Computed values

At the r²SCAN+rVV10 level, the reaction C4H9S* → C4H9* + S* at a full inhibitor layer of butanethiol (bound by BuSH → C4H9S* + H*; 2.5 per nm²) on bare TiC(100) (1.21 nm² cell) shows a d_TS(S–C) of the bond cleaved in the reaction of 2.52 angstrom and a minimum possible magnitude of the transition state's imaginary frequency of 283 cm⁻¹.

According to r²SCAN+rVV10, the reaction C8H17S* → C8H17* + S* at a full inhibitor layer of 1-octanethiol (bound by OctSH → C8H17S* + ½ H2; 6.1 per nm²) on bare (110) face of tungsten (1.48 nm² cell) has a d_TS(S–C) of the bond cleaved in the reaction of 2.54 angstrom, a minimum possible magnitude of the transition state's imaginary frequency of 130 cm⁻¹ and a zero-point energy (ZPE) correction to the activation barrier of -0.06 eV.

At the r²SCAN+rVV10 level, the reaction C4H9S* → C4H9* + S* at a full inhibitor layer of butanethiol (bound by BuSH → C4H9S* + ½ H2; 5.4 per nm²) on bare (111) face of platinum (1.67 nm² cell) (remark: the reference surface relaxed to a lower form) shows a d_TS(S–C) of the bond cleaved in the reaction of 2.24 angstrom, a minimum possible magnitude of the transition state's imaginary frequency of 245 cm⁻¹ and a zero-point energy (ZPE) correction to the activation barrier of -0.05 eV.

According to r²SCAN+rVV10, the reaction C3H4F3S* → C3H4F3* + S* at a full inhibitor layer of CF3C2H4SH (bound by CF3C2H4SH → C3H4SF3* + ½ H2; 5.9 per nm²) on bare (110) face of molybdenum (1.54 nm² cell) (remark: the top and products are at different molecules of the layer) has a d_TS(S–C) of the bond cleaved in the reaction of 2.25 angstrom, a minimum possible magnitude of the transition state's imaginary frequency of 333 cm⁻¹ and a zero-point energy (ZPE) correction to the activation barrier of -0.08 eV.

At the r²SCAN+rVV10 level, the reaction C2H5S* → C2H5* + S* at a full inhibitor layer of diethyl disulfide (bound by Et2S2 → 2 C2H5S*; 2.8 per nm²) on pristine TiN(100) (1.78 nm² cell) shows a d_TS(S–C) of the bond cleaved in the reaction of 2.47 angstrom and a minimum possible magnitude of the transition state's imaginary frequency of 371 cm⁻¹.

At the r²SCAN+rVV10 level, the reaction C3H4F3S* → C3H4F3* + S* at a full inhibitor layer of CF3C2H4SH (bound by CF3C2H4SH → C3H4SF3* + ½ H2; 6.1 per nm²) on bare Cu(111) (1.48 nm² cell) (remark: a structure isn't fully relaxed) shows a d_TS(S–C) of the bond cleaved in the reaction of 2.61 angstrom, a minimum possible magnitude of the transition state's imaginary frequency of 177 cm⁻¹ and a zero-point energy (ZPE) correction to the activation barrier of -0.06 eV.